Calculated properties

Fe7Au2Al [Pmma] by r²SCAN -> E_form -0.05 eV/atom
Sc2GaSi2 [P4/mbm] by r²SCAN -> E_form -0.68 eV/atom
LiTa2N3 [P3112] by r²SCAN -> E_form -1.31 eV/atom
Ta2Zn2N [P-3m1] by r²SCAN -> E_form -0.47 eV/atom
Lu2Bi2Te2O9Cl2 [P1] by r2SCAN+U -> E_form -2.08 eV/atom
Ta3C2 [R3m] by r²SCAN -> E_form -0.60 eV/atom
Cd16Be3PdS20 [I-4] by r2SCANh -> E_form -0.82 eV/atom
Ge2As2S6ClF [P3] by HSE06+D3 -> E_form -0.55 eV/atom
ReSi15N32 [R-3] by r²SCAN -> E_form -0.51 eV/atom
In2SiO5 [P21/c] by r²SCAN -> E_form -2.24 eV/atom
NbRe2N2 [P63/mmc] by r²SCAN -> E_form -0.55 eV/atom
YCdScTe4 [Imma] by r2SCAN+rVV10 -> E_form -1.24 eV/atom